{"formula": "rock-salt PbSe", "case": "Bi_Pb, site fraction 1/16", "xc": "PET-OMat-S (machine-learned potential)", "substitution energy E_sub [eV]": 0.71}
{"formula": "GaP", "sg": "I-4m2", "case": "Sn substituting for Ga, under +2.4% of biaxial strain in the (001) plane, 1 in 16", "xc": "PET-OMat-S (machine-learned potential)", "substitution energy E_sub [eV]": 1.06}